First-principles data

Within r2SCAN+rVV10 on rescaled r2SCAN geometries, interstitial O in Re (P63/mmc) (under 1 bar each of H2O and H2, if no compound forms) (remark: the same calculation in r2SCAN missed its lab check on heats of solution) is found to have a common logarithm of the equilibrium O-to-host atom ratio in solid solution at 100 °C of -33.2, a common logarithm of the equilibrium O-to-host atom ratio in solid solution at 400 °C of -19.4 and a common logarithm of the equilibrium O-to-host atom ratio in solid solution at 800 °C of -12.9. Within r2SCAN+rVV10, the band of the rock of CH3 bonded to N (mixed with the rock of CH3 bonded to C; the lower in wavenumber of 2 such; 4 modes per cell) at the reacting site after the step N-H* + Hf(NEtMe)4 → N-Hf(NEtMe)3* + HNEtMe on AlN(10-10), with one NH2 on each top Al and one H on each top N (0.9 nm² cell) (remark: noisy force constants; the product may have lower forms) is found to have a mean harmonic wavenumber weighted by IR intensity of 1119 cm-1 and a harmonic wavenumber after deuteration (H → D) of 881 cm-1. Within r²SCAN, Bi at the Σ19 (331)[1-10] symmetric tilt grain boundary in fcc Cu (substituting on the most open Cu site, one solute atom per 1.11 nm²) (remark: this method missed its lab check) is found to have an energy of the segregated solute minus that of the solute on a substitutional site in bulk Cu of -0.87 eV. The reaction O-H* + MgCp2 → O-Mg(C5H5)* + CpH (first ligand exchange) on (0001) surface of α-Al2O3, hydroxylated with 5.1 terminal and 5.1 bridging OH per nm² (periodic cell with a 1.37 nm² cross section) was studied in RPBE//r2SCAN+rVV10 (remark: not checked against measurements), where its overall reaction energy at the most favourable site found (isolated reactants → isolated products) equals -1.42 eV.